When HgZnMgTe3 (space group C222_1) is calculated with r²SCAN+D3(BJ)-ATM (remark: doubtful: it includes the strain energy of another functional's geometry), the formation energy is -0.57 eV per atom.